Within HSE06 ΔSCF on r²SCAN+rVV10 geometries, a surface Hf atom (bonded to 6 O, and to O of the adsorbate; 1.1 Å below the adsorbate-free surface's top heavy atom) beside intact adsorbed MoO2Cl2 on hydroxylated m-HfO₂(001) slab with 7.6 bridge-bonded OH per nm² of surface (areal coverage of 0.95 per square nanometer) (remark: its lab check passed, but had no case like this; its calibration, in a metal, may not carry over; less sure for a transition metal in a compound) is found to have a binding energy E_b of the hafnium 4f7/2 level with respect to the vacuum level of the surface without adsorbates (calibrated to one measured line) of 21.79 eV.